DFT results

At the DFT-r2SCAN level, orthorhombic ZrIrPtAu (Pmmm, orthorhombic) shows a lowest optical phonon frequency at Γ (imaginary shown as negative) of 105.0 cm-1. According to DFT-PBEsol, monoclinic Ta2VCo2Mo (C2/m, monoclinic) has a lowest optical phonon frequency at Γ (imaginary shown as negative) of 75.17 cm-1. According to PET-OMAD-S (machine-learned potential), tetragonal Hf2N2S (I4/mmm, tetragonal) has a lowest optical phonon frequency at Γ (imaginary shown as negative) of 38.66 cm-1. According to PET-MAD-S 1.6 (machine-learned potential), rhombohedral Hf2TiN2 (R-3m, rhombohedral) has a lowest optical phonon frequency at Γ (imaginary shown as negative) of 99.44 cm-1. According to DFT-r2SCAN, Hg2Zn2SSe3 (R3m) has a lowest optical phonon frequency at Γ (imaginary shown as negative) of 15.85 cm-1. According to PET-OMat-S (machine-learned potential), Al3PO7 (R3m) has a lowest optical phonon frequency at Γ (imaginary shown as negative) of 71.86 cm-1, an average lattice thermal conductivity at 300 K of 11.76 W/(m·K), a κL (⊥ c, 300 K) of 12.01 W/(m·K), a κL,c(300 K) of 11.26 W/(m·K) and an orientation-averaged phonon thermal conductivity at 300 K for isotopically pure material of 11.77 W/(m·K). According to rVV10, monoclinic GeTe2 (P2_1/c, monoclinic) (at 1.5 GPa) has a lowest optical phonon frequency at Γ (imaginary shown as negative) of 20.83 cm-1. According to DFT-PBEsol, Ba2H3I (P-3m1) has a lowest optical phonon frequency at Γ (imaginary shown as negative) of 68.40 cm-1, a relative permittivity εr (electronic contribution, averaged over directions) of 4.868, an isotropically averaged refractive index n(λ → ∞) of 2.206 and an extraordinary minus ordinary refractive index of -0.072. At the DFT-r2SCAN level, FeTaF6 (Fm-3m) (remark: doubtful: the run may have ended in a false, metastable or unconverged electronic or spin state) shows a lowest optical phonon frequency at Γ (imaginary shown as negative) of -726.2 cm-1. At the DFT-PBEsol level, cubic ordered Mg0.25Hg0.75O (P-43m, cubic) shows a lowest optical phonon frequency at Γ (imaginary shown as negative) of 27.22 cm-1. According to DFT-PBEsol, tetragonal AgCu2SbTe4 (I-42m, tetragonal) (under biaxial strain of -1.5% in the (110) plane) has a lowest optical phonon frequency at Γ (imaginary shown as negative) of 34.98 cm-1. At the DFT-r2SCAN level, cubic TiFe4Pd (F-43m, cubic) (remark: doubtful) shows a lowest optical phonon frequency at Γ (imaginary shown as negative) of 130.8 cm-1. According to PET-OMat-S (machine-learned potential), rhombohedral In5Ga2P5As2 (R3m, rhombohedral) (at 3 GPa) has a lowest optical phonon frequency at Γ (imaginary shown as negative) of 28.36 cm-1. According to DFT-PBEsol, monoclinic Ag2HgGeS2Te2 (C2, monoclinic) (ε_[010] = -1.5%, uniaxial) has a lowest optical phonon frequency at Γ (imaginary shown as negative) of 23.91 cm-1. According to DFT-PBEsol, rhombohedral Zr3O (R-3c, rhombohedral) has a lowest optical phonon frequency at Γ (imaginary shown as negative) of 109.0 cm-1. At the DFT-r2SCAN level, orthorhombic K2PtS2 (Immm, orthorhombic) (under biaxial strain of +2% in the (010) plane) shows a lowest optical phonon frequency at Γ (imaginary shown as negative) of 86.66 cm-1, a relative permittivity εr (electronic contribution, averaged over directions) of 5.013 and an isotropically averaged refractive index n(λ → ∞) of 2.239. At the DFT-PBEsol level, tetragonal Ag3Pd (I4/mmm, tetragonal) (at the lattice parameters of Ag3Cu) shows a lowest optical phonon frequency at Γ (imaginary shown as negative) of 138.2 cm-1. According to BEEF-vdW, AgNi2AlO4 (I-42m) (+2.4% biaxial strain in the (110) plane) has a lowest optical phonon frequency at Γ (imaginary shown as negative) of -290.4 cm-1. At the DFT-PBEsol level, cubic ordered Mg1.75Zn0.25Ge (P-43m, cubic) shows a lowest optical phonon frequency at Γ (imaginary shown as negative) of 89.23 cm-1. According to DFT-PBEsol, tetragonal Co2Al3 (I4/mmm, tetragonal) has a lowest optical phonon frequency at Γ (imaginary shown as negative) of 180.8 cm-1. At the DFT-PBEsol level, orthorhombic La3Al2 (Immm, orthorhombic) (at the lattice parameters of La3In2) shows a lowest optical phonon frequency at Γ (imaginary shown as negative) of -29.99 cm-1. At the DFT-PBEsol level, rhombohedral ordered Mg0.4Cd0.6S (R3m, rhombohedral) (at 2 GPa) shows a lowest optical phonon frequency at Γ (imaginary shown as negative) of 28.36 cm-1, a relative permittivity εr (electronic contribution, averaged over directions) of 5.314, an isotropically averaged refractive index n(λ → ∞) of 2.305 and an extraordinary minus ordinary refractive index of -0.023. At the HSE12s level, monoclinic Ca2ZrSnN4 (P2/m, monoclinic) (at 6 GPa) shows a lowest optical phonon frequency at Γ (imaginary shown as negative) of 125.3 cm-1. According to DFT-PBEsol, cubic CmCo2 (Fd-3m, cubic) (in the CmPt2 lattice) has a lowest optical phonon frequency at Γ (imaginary shown as negative) of -30.59 cm-1. At the DFT-HSE06 level, orthorhombic BiCuO4 (Cmmm, orthorhombic) (+1% biaxial (001) strain at constant perpendicular cell length) shows a lowest optical phonon frequency at Γ (imaginary shown as negative) of -432.8 cm-1. At the DFT-HSE06 level, trigonal KCdBiCl6 (P312, trigonal) shows a lowest optical phonon frequency at Γ (imaginary shown as negative) of 40.11 cm-1. At the DFT-PBEsol level, monoclinic Tl2PdHgF6 (C2/m, monoclinic) shows a lowest optical phonon frequency at Γ (imaginary shown as negative) of 20.01 cm-1, a relative permittivity εr (electronic contribution, averaged over directions) of 4.278 and an isotropically averaged refractive index n(λ → ∞) of 2.068. According to DFT-r2SCAN, monoclinic Pb2ZnSnSe4 (P2/m, monoclinic) has a lowest optical phonon frequency at Γ (imaginary shown as negative) of -68.09 cm-1. According to SevenNet-l3i5 (machine-learned potential), tetragonal ordered Mg0.2Zn0.8O (I-4, tetragonal) has a lowest optical phonon frequency at Γ (imaginary shown as negative) of 130.3 cm-1. According to rVV10, Sn2PbGeSe8 (P2/m) (+4.5% shear strain between [100] and [010]) has a lowest optical phonon frequency at Γ (imaginary shown as negative) of -46.62 cm-1. According to DFT-r2SCAN, BaSrAgBi (F-43m) has a lowest optical phonon frequency at Γ (imaginary shown as negative) of 52.36 cm-1. At the DFT-PBEsol level, InGaAsSb (Cc) shows a lowest optical phonon frequency at Γ (imaginary shown as negative) of 48.00 cm-1.